{"formula": "TlMgInCl6", "sg": "No. 149", "xc": "DD-r²SCANH", "theoretical lowest direct bandgap [eV]": 6.474}
{"formula": "NiSc2O", "sg": "R3m", "xc": "r²SCAN+rVV10", "average volume per atom [Å³/atom]": 14}